Calculations on Ru$_{2}$HfSi (space group Fm$\bar{3}$m, No. 225) (elements: metals) with r2SCAN+rVV10 yield a formation energy of the most stable exchange antisite pair of 1.21 eV.
Calculations on substitutional chlorine on the sulfur site in cadmium thioaluminate (space group I$\bar{4}$2m, No. 121) with the study of a defect in HSE06 (on r2SCAN+rVV10's structures) yield a HSE06 defect acceptor level above the VBM of 3.15 eV, a deepest defect level from the nearest band edge (HSE06) of 0.51 eV and an ionisation energy of the Cl donor (E$_{CBM}$ − E$_{D}$) from HSE06 of 0.51 eV.
With DFT-r2SCAN, we obtain for Zr$_{4}$N$_{5}$ (space group C2/m, No. 12) a formation energy from the elements of -1.84 eV atom⁻¹.
With r2SCAN+U, we obtain for Y$_{2}$MgNiO$_{6}$ (space group P2$_{1}$/c, No. 14) a bulk elastic modulus of 181 GPa.